When a surface Si atom (bonded to 3 Si, and to Hf of the adsorbate; 0.2 Å below the adsorbate-free surface's top heavy atom; one of 2 alike) beside reacted HfCl4 (split into Cl2Hf (on Si) and 2 × Cl (on Si)) on pristine p(2×2)-reconstructed Si(100) with buckled dimers (areal coverage of 0.85 per square nanometer) is calculated with r2SCAN+rVV10 (remark: other products may be lower), the d_min(Si–Si) is 2.37 Å, the length of the longest silicon–silicon bond is 2.43 Å and the Si–Hf(ads) bond length is 2.64 Å.